Computed values

formula & space group & case & functional & result \\
\hline
Hf2Pd3Ag & #99 & C_i^0 defect, 24 atoms per supercell & hybrid DFT (HSE06) & near-Fermi-level density of states (DOS, window half-width ≈ 0.4 eV) 0.241 states/eV per atom \\
Hf3Nb6Al5Hg & #38 & pair in the middle configuration & DFT (PBEsol) & near-Fermi-level density of states (DOS, window half-width ≈ 0.4 eV) 0.726 states/eV per atom; E_int of the pair (< 0 for attraction) -0.129 eV \\
hexagonal close-packed yttrium & - & - & DFT (r2SCAN) & near-Fermi-level density of states (DOS, window half-width ≈ 0.4 eV) 1.620 states/eV per atom \\
UCuSb & #194 & Zr_U defect, substituted fraction x = 1/12 & DFT (PBEsol) & near-Fermi-level density of states (DOS, window half-width ≈ 0.4 eV) 1.521 states/eV per atom; DOS spin polarization near EF 24.86 %; cell spin magnetic moment 20.26 μB; highest spin magnetic moment among all atomic sites 1.938 μB \\